DFT results

Ba3Ge4 [Immm], (010) surface, 5.0 Å film / DFT-r2SCAN / DOS within ~0.2 eV of E_F: 0.735 states/eV per atom
Pd13Si2 [P-1], (100) surface, 9.7 Å film / DFT-HSE06 / DOS within ~0.2 eV of E_F: 0.415 states/eV per atom
RuSn4 (110) surface [Ccce], 11.0 Å film / DFT-PBEsol / DOS within ~0.2 eV of E_F: 0.560 states/eV per atom
Ba2GaAsP [Pmmn] / DFT-HSE06 / DOS within ~0.2 eV of E_F: 0.279 states/eV per atom
Sc3Ir2Sn (110) surface [P4/mmm], 8.8 Å film / DFT (LDA) / DOS within ~0.2 eV of E_F: 0.657 states/eV per atom
Ta5Ru [P4/mmm] / HSEsol+SOC / DOS within ~0.2 eV of E_F: 0.587 states/eV per atom
Ni5AlSe2 [I4/mmm] / rVV10 / DOS within ~0.2 eV of E_F: 0.577 states/eV per atom / Voigt–Reuss–Hill shear modulus: 34.11 GPa / E_Hill: 86.31 GPa / C11: 149.0 GPa / C12: 47.38 GPa / C13: 35.34 GPa
In5Te2Se2S (11-20) surface [R3m], 6.2 Å film / DFT-r2SCAN / DOS within ~0.2 eV of E_F: 0.259 states/eV per atom
SrAg2GaSi, (100)-oriented film, about 9 Å thick (on the ordered crystal's own axes), with Pd for the outermost Ag / DFT-r2SCAN / DOS within ~0.2 eV of E_F: 0.472 states/eV per atom
Nb3Si2 [P4/mbm], (100) surface, 10.1 Å film / DFT-HSE06 / DOS within ~0.2 eV of E_F: 0.466 states/eV per atom
ZnSn2Bi (11-20) surface [R3m], 4.4 Å film / DFT-HSE06 (remark: doubtful) / DOS within ~0.2 eV of E_F: 0.134 states/eV per atom
ScAuGa (11-20) surface [P6_3/mmc], 8.8 Å film / DFT-r2SCAN / DOS within ~0.2 eV of E_F: 0.541 states/eV per atom
Ta2NiAl3 (10-10) surface [P6_3/mmc], 13.2 Å film / TASK / DOS within ~0.2 eV of E_F: 0.486 states/eV per atom
Ba2Au5Ga (100) surface [I4mm], 9.8 Å film / DFT-HSE06 / DOS within ~0.2 eV of E_F: 0.294 states/eV per atom
GdPtSi, (110)-oriented film, about 7 Å thick, with Au for the outermost Pt / HSEsol / DOS within ~0.2 eV of E_F: 0.480 states/eV per atom / spin polarization P close to the Fermi level: 7.42 % / maximum site-projected spin moment: 7.177 μ_B
Ni2Cu2Al3 (11-20) surface [R3m], 6.7 Å film / MS0 / DOS within ~0.2 eV of E_F: 0.649 states/eV per atom